Simulation summary

transition-state theory on rev-vdW-DF2//r²SCAN+rVV10 gives the reaction O-[C3H9Si]* + Ir(acac)3 → O-Ir(acac)2* + [C3H9Si]acac (Ir(acac)3 = tris(acetylacetonato)iridium) at a full inhibitor layer of (dimethylamino)trimethylsilane (bound by SiMe3(NMe2) + H* → SiC3H9* + C2H7N; 2.8 per nm²) on a-SiO₂ (4.1 OH/nm²) (lateral cell area 1.45 nm², under 10 Pa of gas) (remark: not checked against measurements; crowded by its periodic images; from a constrained structure, not a true saddle; one patch of a glass that a learned potential made; the slab has a lower form; with estimated vibrations) a log10 of the rate constant of the reaction from the adsorbed state in s⁻¹ (250 °C) of -39.9.